PBEsol ΔSCF on r2SCAN+rVV10 geometries run on amorphous InGaZnO4 with 6.9 OH per nm², Si atom (in Cl4HOSi2; bonded to 3 Cl and Si) of the adsorbed product of the step O-Si(SiCl3)Cl2* + H2O → O-Si(SiCl3)Cl(OH)* + HCl (earlier: Si2Cl6 binds at O-H and loses Cl as HCl; SiCl3 = trichlorosilyl), coverage 0.86 per nm² (remark: not checked against measurements; one small patch, and a learned potential made the glass; the surface is metastable, as it has a lower form; the product may have lower forms) finished: ΔBE(Si 2p3/2) vs. Si bonded to 3 Cl and Si in Si2Cl6(g) = -1.47 eV
ωB97X-D3(BJ) run on gaseous ReO2F2⁺, singlet, cation of: difluorodioxorhenium finished: zero-point energy = 0.332 eV, lowest harmonic frequency = 201 1/cm, harmonic wavenumber of the highest-frequency mode = 1176 1/cm
r2SCAN+rVV10 run on unsupported 6-cation-layer (001) slab cleaved from ferroelectric o-Hf0.5Zr0.5O2 (Pca21), polar axis c, Hf and Zr in alternate planes, with 1 × (O replaced by N on the positive face and H⁺ added on the negative face) per 26 Å² cell (remark: not checked against measurements) finished: mean bond length in cation plane 1 from the P+ surface = 2.098 Å, mean bond length in cation plane 2 from the P+ surface = 2.129 Å, mean bond length in cation plane 3 from the P+ surface = 2.141 Å, mean bond length in cation plane 4 from the P+ surface = 2.140 Å, mean bond length in cation plane 5 from the P+ surface = 2.140 Å, mean bond length in cation plane 6 from the P+ surface = 2.100 Å
ωB97X-D3(BJ) run on gaseous Ir(hfac)(C2H4)2, name: bis(ethylene)(hexafluoroacetylacetonato)iridium finished: zero-point energy = 4.886 eV
PBEsol + transition-state theory with r2SCAN vibrations run on Ni2Al3 (No. 164), Ni excess of 0.2 at.% (remark: the same calculation in r2SCAN missed its lab check on diffusion in compounds; leaves out a mechanism that could be faster; a lower path may exist) finished: Arrhenius activation energy of the basal-plane mass-transport diffusion coefficient of complete formula units (not a tracer coefficient) at 300 °C = 3.18 eV, log10 of the mass-transport (not tracer) diffusion coefficient of whole formula units in cm²/s at 100 °C in the basal plane = -45.1, log10 of the mass-transport (not tracer) diffusion coefficient of whole formula units in cm²/s at 300 °C in the basal plane = -30.1, log10 of the mass-transport (not tracer) diffusion coefficient of whole formula units in cm²/s at 400 °C in the basal plane = -26.0
r2SCAN+rVV10 run on F-covered Cu(111) at a coverage of 18.2 F atoms/nm², starting from the clean surface, lateral cell area of 0.66 nm² (remark: a rebuilt layer, which a real surface needn't reach) finished: average Bader charge of added F bonded to 3 Cu, at least one of which lies more than 0.6 Å above it = -0.72 e, ⟨d(F–Cu)⟩ for added F with 3-fold Cu coordination and at least one bonded Cu more than 0.6 Å above it = 2.048 Å
r2SCAN-D4//ωB97X-D3(BJ) run on gas-phase dissociative ionization e⁻ + Al(CH2Ph)Cl2 → Al(CH2Ph)Cl + Cl⁺ + 2 e⁻ (remark: not checked against measurements) finished: thermodynamic threshold energy at 0 K = 18.01 eV
r2SCAN with HSE06 band edges run on HfO2 (Pca21), Zr on Hf's site (remark: less sure for a partly filled d or f shell; the carriers may be the host's own; a charge may not be stable; the host's gap may be too narrow) finished: (0/4-) charge transition level above the VBM = 5.48 eV, (0/4-) charge transition level below the CBM = 0.60 eV
r2SCAN+rVV10 run on methylated amorphous SiO2 (a model of SiOCH), with 2.8 Si-CH3 and 1.4 OH per nm², Ge2H6 adsorbed, 1.45 nm² cell (remark: one patch of a glass that a learned potential made; the slab may have a lower form) finished: change in the cell's dipole moment on adsorption (positive if its positive end points outward) = -0.05 e Å, ΔZPE for adsorption = 0.03 eV, ΔS_ads^harm at 250 °C, 1 bar = -147 J/(mol K)
rev-vdW-DF2 run on CFCCHC(CF2)O adsorbed on Al-terminated theta-CuAl2(001) finished: total net Bader charge summed over the adsorbate atoms = -3.34 e, Δφ on adsorption at 1.46 nm² per adsorbate = 0.49 eV, ω_max of the adsorbate (harmonic) = 3085 1/cm
LDA run on wurtzite-phase AlN, (0001) film, equibiaxial strain +3% (tensile positive) (remark: not checked against measurements) finished: a-axis length = 3.181 Å, lattice parameter c = 4.844 Å
PBEsol run on C54 titanium disilicide, complex of titanium-site niobium and a titanium monovacancy (Nb_Ti–V_Ti), most stable configuration on the diffusion path (remark: a rival form or path lies close; not checked against measurements) finished: P_min, lowest principal value of the elastic dipole tensor Pij (P > 0 for expansion) = -3.6 eV, middle principal value of the elastic dipole tensor Pij (positive = expands the crystal) = -0.8 eV, highest principal component of the elastic dipole tensor, P_max (positive for expansion of the host) = -0.7 eV
r2SCAN+rVV10 run on a 2-atom Cu cluster on bare NiSi(010), in the setting Pnma, whose b is the shortest axis, lowest form found, including any reaction with the surface (remark: may include a change of the surface itself; it reacts with the surface, and a lower structure may well be missing; the thin slab distorts; the surface is metastable, as it has a lower form) finished: shortest Cu-Cu distance in the cluster = 2.75 Å, shortest adsorbate–Si(surface) distance = 2.27 Å, total Bader charge of the cluster = -0.07 e, net spin magnetisation of the cluster by Hirshfeld partitioning = 0.0 μ_B, cluster–support adhesion energy, E_adh (gas-phase cluster fixed in the adsorbed geometry as reference, positive for binding) = 6.97 eV
HISS run on V_Si near the interface of SiO2 on the polar faces of 4H-SiC, in 4H-SiC, 6.4 Å from C-face SiO2/4H-SiC(000-1) interface 2, site coordinated by 4 C (remark: one site in one model; the same calculation in HSE06 missed its lab check) finished: trap energy ET − EV for the -1/-2 transition, with EV of 4H-SiC = 2.80 eV, trap energy ET − EV for the -2/-3 transition, with EV of 4H-SiC = 3.14 eV, trap energy ET − EV for the -3/-4 transition, with EV of 4H-SiC = 3.63 eV
scalar-relativistic Hartree-Fock run on an isolated pair of neutral F and Cu atoms, lowest electronic state found, relative to the separate atoms (remark: not checked against measurements) finished: V(r = 1 Å) = 32.75 eV, V(r = 1.1 Å) = 18.18 eV, V(r = 1.2 Å) = 9.040 eV, V(r = 1.3 Å) = 3.479 eV, V(r = 1.4 Å) = 0.255 eV, V(r = 1.5 Å) = -1.500 eV
rev-vdW-DF2 run on Si at a subsurface interstitial site of the Al/Ni-terminated NiAl(110) surface, Si: 1.4 at./nm², strongest-binding site 2.15–4.3 Å deep (remark: metastable, as a structure with a displaced host atom lies over 1 eV lower) finished: Si z-coordinate relative to the top atoms of the clean slab (positive towards vacuum) = -4.31 Å, shortest Si–Ni distance = 2.06 Å, shortest Si–Al distance = 2.29 Å, Bader net atomic charge Q(Si) = -0.62 e
collision theory for hard spheres 5 Å across run on exchange reaction RhCl(CO)2(g) + Zn(C2H5)2(g) → Rh(C2H5)(CO)2(g) + Zn(C2H5)Cl(g) (remark: not checked against measurements; no saddle was found, and the real rate may be far lower; one step's saddle wasn't found in DFT) finished: log10 rate constant (upper bound, cm3 molecule-1 s-1, 100 °C, high-P limit) = -9.6, log10 rate constant (upper bound, cm3 molecule-1 s-1, 200 °C, high-P limit) = -9.5, log10 rate constant (upper bound, cm3 molecule-1 s-1, 300 °C, high-P limit) = -9.5, log10 rate constant (upper bound, cm3 molecule-1 s-1, 400 °C, high-P limit) = -9.5
r²SCAN run on amorphous ternary oxide containing indium and zinc in a mole ratio of 1 to 3, O atom (bonded to 2 In and 1 Zn at 1.92 to 2.15 Å), defect-free, melt-quenched sample 1 (remark: such values missed their lab check; a learned potential made the glass) finished: oxygen-17 quadrupolar coupling C_Q = 3.49 MHz, asymmetry ηQ of the quadrupole coupling tensor = 0.40
one-shot HSE06 on r2SCAN+rVV10 orbitals and geometries run on slab model of the monoclinic ZrO2 (110) surface (P21/c, free-standing, 10 cation layers), clean surface (remark: not checked against measurements; the k-mesh can miss a band edge) finished: depth of the bulk conduction band minimum below the mean vacuum level of the two faces = 1.52 eV
LDA run on Pca2₁ HfO2 with 18.8% Cr on cation sites, compensated by vacancies on 4.69% of O sites, at zero stress, single quasirandom Hf26Cr6O61 supercell without domain walls, tensor axes: 1 long axis, 3 along P (P = 0 in fluorite) (remark: not checked against measurements; uncertain, as one strain is very soft) finished: d33 piezoelectric coefficient = -4.5 pm/V, d31 piezoelectric coefficient = 0.1 pm/V, d32 piezoelectric coefficient = -2.2 pm/V, d15 piezoelectric coefficient = -8.8 pm/V, d24 piezoelectric coefficient = 4.7 pm/V
RPBE run on Nb (columbium) (No. 229), interstitial nitrogen (N_i), most stable configuration on the diffusion path (remark: the same calculation in PBEsol missed its lab check) finished: defect relaxation volume = 7.6 Å³
r2SCAN+rVV10 run on bare Ru(0001), pentakis(dimethylamido)tantalum adsorbed on a full inhibitor layer of aniline (bound by aniline → C6H6N* + ½ H2; 1.9 per nm²), less one molecule per cell,, 1.57 nm² cell (remark: not checked against measurements) finished: E_ads of the molecule (negative = bound) = -1.39 eV
binary-encounter-Bethe (BEB) theory on Hartree-Fock orbitals with an ωB97M-V threshold run on gaseous GeH2Ph, name: dihydrido(phenyl)germanium (remark: not checked against measurements) finished: Maxwell-averaged electron ionisation rate coefficient ⟨σv⟩ at Te = 2 eV = 7.9e-16 m³/s, Maxwell-averaged electron ionisation rate coefficient ⟨σv⟩ at Te = 3 eV = 4.9e-15 m³/s, Maxwell-averaged electron ionisation rate coefficient ⟨σv⟩ at Te = 5 eV = 2.7e-14 m³/s, Maxwell-averaged electron ionisation rate coefficient ⟨σv⟩ at Te = 10 eV = 1.2e-13 m³/s
ωB97M-V without VV10//ωB97X-D3(BJ) run on gaseous ZrCpCl2, name: dichloro(cyclopentadienyl)zirconium (remark: not checked against measurements) finished: mean electronic polarisability at zero frequency = 17.8 Å³